Calculated properties

At the HSE06 level, monoclinic Ca2Sn3As in Cm shows a computed energy gap of 0.00 eV.

At the HSE06+D3(BJ) level, monoclinic MgBiSbF8 in Cm shows a mean atomic volume of 14.0 A^3/atom.

At the PET-OMAD-S (machine-learned potential) level, rhombohedral ordered In0.25Al0.75As0.5Sb0.5 in R3m ((0001) in-plane biaxial strain of +3%) shows an E_strained − E_unstrained of 17.00 meV per atom and a mean in-plane stress σ_∥ (positive = tensile) of 3.177 GPa.

At the G0W0+BSE level, Mg2SiO4 in P-3m1 (+1% biaxial strain in the (0001) plane) shows a RI at 589 nm (incl. excitons) of 1.667. In experiments on unstrained Mg2SiO4 (forsterite), the refractive index is 1.67 (at 589 nm, single value for birefringent crystal).

At the PET-OMAD-S (machine-learned potential) level, Ca2Mg3Cu in R-3m shows a min. optical phonon freq. at Γ (imag. as negative) of 53.98 1/cm.

According to PBEsol, Mg2HgZnS4 in R3m has a min. optical phonon freq. at Γ (imag. as negative) of 28.33 1/cm.

According to HSE06, orthorhombic ordered Cs0.25Rb0.75Sr0.5Ca0.5As in Fmm2 has a computed minimum direct energy gap of 1.895 eV.

At the HISS level, NiAl2 in Fm-3m shows a computed energy gap of 0.00 eV.